DFT results

wurtzite GaN with Y on 50% of the cation sites, stress-free, one quasi-random Ga24Y24N48 cell, uniform polarization reversal through the layered hexagonal structure by HSE06 on r2SCAN+rVV10 geometries -> theoretical bandgap energy (at the transition state) 2.20 eV
Hf₀.₅Zr₀.₅O₂ with the monoclinic P21/c crystal structure, in-plane lattice fixed to the polar phase's (111) plane at +2% biaxial strain, most stable orientation of this phase, one Hf₁₆Zr₁₆O₆₄ special quasirandom structure by HSE06 on r2SCAN+rVV10 geometries (remark: not checked against measurements) -> theoretical bandgap energy 5.66 eV
HfO₂, tetragonal, S.G. P42/nmc, cation sites 3.12% Gd and 3.12% Nb, fully relaxed, single Hf₃₀GdNbO₆₄ SQS by DFT (LDA) (remark: not checked against measurements; 4f levels left out) -> theoretical bandgap energy (counting any defect levels) 3.37 eV
polar orthorhombic (Pca21) HfO₂ with La on 6.25% of the cation sites and compensating vacancies on 1.56% of the O sites, fully relaxed, single Hf₃₀La₂O₆₃ SQS by DFT (r2SCAN) (remark: not checked against measurements) -> theoretical bandgap energy (counting any defect levels) 4.03 eV
wurtzite-structure Al₀.₆₇Sc₀.₃₃N containing 4.17 at.% calcium and 4.17 at.% silicon relative to total cations, fully relaxed, single Al₂₈Sc₁₆Si₂Ca₂N₄₈ SQS by hybrid DFT (HSE06) (remark: this method missed its lab check) -> theoretical bandgap energy (counting any defect levels) 4.19 eV
polar orthorhombic ZrO₂ (space group Pca2₁), (011) epitaxial film, in-plane biaxial strain -1% by HSE06 on r2SCAN+rVV10 geometries (remark: not checked against measurements) -> theoretical bandgap energy 5.55 eV
antipolar orthorhombic (Pbca) Hf₀.₅Zr₀.₅O₂ doped with 6.25 cat.% Sc, charge-compensated by oxygen vacancies on 1.56% of the O sites, in-plane lattice fixed to the polar phase's (001) plane at -1% biaxial strain, most stable orientation of this phase, one Hf₁₅Zr₁₅Sc₂O₆₃ special quasirandom structure by HSE06 on r2SCAN+rVV10 geometries (remark: not checked against measurements) -> theoretical bandgap energy (counting any defect levels) 5.12 eV
vdW heterojunction of 1L ZrS₂ on 1L H-MoTe₂ with antiparallel AbA-BaC stacking order, site order bottom to top, uppercase = anion, coherently strained layers by rev-vdW-DF2 with spin-orbit coupling (remark: not checked against measurements; rough, as the gap is nearly or fully closed; a negative gap means that bands overlap) -> theoretical bandgap energy -0.11 eV
Ca/O co-substituted zinc-blende AlN with cation-site Ca and anion-site O fractions of 4.17% and 4.17% respectively, fully relaxed, single Al₄₆Ca₂N₄₆O₂ SQS by HSE06 on r2SCAN+rVV10 geometries (remark: this method missed its lab check) -> theoretical bandgap energy (counting any defect levels) 4.00 eV
monoclinic (P21/c) HfO2 with Sr on 3.12% of the cation sites and compensating vacancies on 1.56% of the O sites, clamped to the polar phase's (001) plane at -3% biaxial strain, in its own lowest orientation, one quasi-random Hf31SrO63 cell by HSE06 on r2SCAN+rVV10 geometries (remark: not checked against measurements) -> theoretical bandgap energy (counting any defect levels) 5.51 eV
C-doped antipolar orthorhombic Pbca HfO₂ with 12.5% of the cation sites occupied by C, fully relaxed, single Hf₂₈C₄O₆₄ SQS by HSE06 on r2SCAN+rVV10 geometries (remark: not checked against measurements) -> theoretical bandgap energy (counting any defect levels) 5.10 eV
perovskite (SrTiO₃)_8 containing 1 Ti-site Ta and 1 O-site N, most stable configuration found, fully relaxed cell, P1 symmetry by r2SCAN+rVV10 (remark: not checked against measurements) -> theoretical bandgap energy 2.05 eV
polar orthorhombic (Pca21) ZrO₂ with Mg on 3.12% of the cation sites and compensating vacancies on 1.56% of the O sites, (001) film, in-plane biaxial strain +3%, a single quasi-random Zr₃₁MgO₆₃ configuration, best (lowest) unconstrained path found for reversing P in 32 f.u. by HSE06 on r2SCAN+rVV10 geometries -> theoretical bandgap energy (at the transition state) 5.17 eV
layered hexagonal phase of AlN with an indium cation fraction of 33.3%, constrained to stay flat, film constrained in plane to the (0001) net of the wurtzite phase, equibiaxial strain +2%, alloy modeled by one Al₃₂In₁₆N₄₈ SQS by HSE06 on r2SCAN+rVV10 geometries (remark: this method missed its lab check) -> theoretical bandgap energy (counting any defect levels) 2.82 eV
wurtzite-structure AlN containing 33.3 at.% zinc and 16.7 at.% vanadium relative to total cations, fully relaxed, single Al₂₄Zn₁₆V₈N₄₈ SQS by hybrid DFT (HSE06) (remark: this method missed its lab check) -> theoretical bandgap energy (counting any defect levels) 1.23 eV
wurtzite-structure GaN containing 16.7 at.% strontium and 16.7 at.% germanium relative to total cations, fully relaxed, single Ga₃₂Sr₈Ge₈N₄₈ SQS by DFT (LDA) (remark: the same calculation in HSE06 missed its lab check) -> theoretical bandgap energy (counting any defect levels) 0.79 eV